r²SCAN+rVV10 gives AlHMe2 adsorbed on hydroxylated α-Al2O3(0001), with 15.3 bridging OH per nm² (non-dissociative adsorption, θ = 0.73 nm⁻²) a min. d(Al–O), adsorbate Al to surface O of 1.90 Å, a largest-magnitude change in Al-H bond length on adsorption (signed) of 0.039 Å and a largest-magnitude change in Al-C bond length on adsorption (signed) of 0.038 Å.
r²SCAN+rVV10 predicts that AlMe2(OiPr) adsorbed on amorphous SiO2 with 4.1 OH per nm² (non-dissociative adsorption, θ = 0.69 nm⁻²) (remark: one small patch, and a learned potential made the glass; the surface is metastable, as it has a lower form; at best metastable, as a reacted form is lower in r2SCAN+rVV10) has a min. d(Al–O), adsorbate Al to surface O of 1.82 Å, a min. d(O–Si), adsorbate O to surface Si of 1.73 Å, a largest-magnitude change in Al-O bond length on adsorption (signed) of 0.189 Å and a largest-magnitude change in C-O bond length on adsorption (signed) of 0.061 Å.